crystal & symmetry & functional & atomic volume [Å^3/atom] \\
\hline
Ag$_2$Au$_2$SnPbO$_4$ & C2 & r²SCAN & 17 \\